Computed values

LAK on r2SCAN geometries predicts that BAs (F-43m) with O on 1.56% of the As sites (5.7×10²⁰ cm⁻³) (periodic array of neutral dopants, at the undoped r2SCAN lattice, site symmetry mm2, no spin-orbit coupling) (remark: not checked against measurements; another form is close in energy, and other methods may prefer it) has a computed center of gravity of the minority-spin in-gap impurity band relative to the valence-band maximum of 1.47 eV, a computed E_bottom(in-gap impurity band, minority spin) − E_VBM of 1.24 eV, a computed height of the minority-spin in-gap dopant band top above the VB edge of 1.59 eV, an occupancy of the minority-spin in-gap impurity band of 0.0 %, an O contribution to the minority-spin impurity band in the band gap of 5 % and an in-gap IB weight on the NN atoms of O (minority spin, ↓) of 40 %.
r2SCAN on r2SCAN+rVV10 geometries gives HfS2 (P-3m1) with Re replacing 2.08% of the Hf atoms, i.e. 3.1×10²⁰ Re atoms per cm³ (layered crystal in bulk form, neutral dopant superlattice, r2SCAN+rVV10 cell parameters of the undoped host, SOC excluded) (remark: not checked against measurements) a computed center of gravity of the minority-spin in-gap impurity band relative to the valence-band maximum of 1.30 eV, a computed E_bottom(in-gap impurity band, minority spin) − E_VBM of 1.23 eV, a computed height of the minority-spin in-gap dopant band top above the VB edge of 1.44 eV, an occupancy of the minority-spin in-gap impurity band of 0.0 %, a Re contribution to the minority-spin impurity band in the band gap of 43 % and an in-gap IB weight on the NN atoms of Re (minority spin, ↓) of 11 %.
TASK on r2SCAN geometries predicts that InP (F-43m) with Pb on 1.56% of the In sites (3.1×10²⁰ cm⁻³) (periodic array of neutral dopants, at the undoped r2SCAN+rVV10 lattice, no spin-orbit coupling) (remark: not checked against measurements) has a computed center of gravity of the minority-spin in-gap impurity band relative to the valence-band maximum of 1.58 eV, a computed E_bottom(in-gap impurity band, minority spin) − E_VBM of 1.31 eV, a computed height of the minority-spin in-gap dopant band top above the VB edge of 1.64 eV, an occupancy of the minority-spin in-gap impurity band of 2 %, a Pb contribution to the minority-spin impurity band in the band gap of 28 % and an in-gap IB weight on the NN atoms of Pb (minority spin, ↓) of 49 %.
LAK on r2SCAN geometries gives C_B-doped cubic BN (F-43m) at 1.56% B-site occupancy (1.3×10^21 cm^-3) (non-SOC calculation, ordered array of charge-neutral dopants, undoped r2SCAN cell parameters, dopant point group 3m) (remark: not checked against measurements) a computed center of gravity of the minority-spin in-gap impurity band relative to the valence-band maximum of 0.11 eV, a computed E_bottom(in-gap impurity band, minority spin) − E_VBM of -0.12 eV, a computed height of the minority-spin in-gap dopant band top above the VB edge of 0.38 eV, an occupancy of the minority-spin in-gap impurity band of 100 %, a C contribution to the minority-spin impurity band in the band gap of 4 % and an in-gap IB weight on the NN atoms of C (minority spin, ↓) of 40 %.
HSE06 on r2SCAN geometries gives hexagonal AlN (P63mc) with Se substituting for 2.78% of the N atoms (1.3×10²¹ cm⁻³) (q = 0 dopants in a periodic supercell, undoped-host r2SCAN lattice parameters, site symmetry Cs, scalar-relativistic) (remark: not checked against measurements) a computed center of gravity of the minority-spin in-gap impurity band relative to the valence-band maximum of 0.07 eV, a computed E_bottom(in-gap impurity band, minority spin) − E_VBM of -0.16 eV, a computed height of the minority-spin in-gap dopant band top above the VB edge of 0.23 eV, an occupancy of the minority-spin in-gap impurity band of 100 %, a Se contribution to the minority-spin impurity band in the band gap of 26 % and an in-gap IB weight on the NN atoms of Se (minority spin, ↓) of 6 %.
TASK on r2SCAN geometries gives ZnTe (space group F-43m) doped with 2.8×10²⁰ cm⁻³ Ga occupying 1.56% of the Zn sublattice (periodic doping, neutral charge state, lattice vectors held at pristine r2SCAN+rVV10 values, SOC off) (remark: not checked against measurements) a computed center of gravity of the minority-spin in-gap impurity band relative to the valence-band maximum of 2.45 eV, a computed E_bottom(in-gap impurity band, minority spin) − E_VBM of 2.22 eV, a computed height of the minority-spin in-gap dopant band top above the VB edge of 2.50 eV, an occupancy of the minority-spin in-gap impurity band of 0.0 %, a Ga contribution to the minority-spin impurity band in the band gap of 34 % and an in-gap IB weight on the NN atoms of Ga (minority spin, ↓) of 46 %.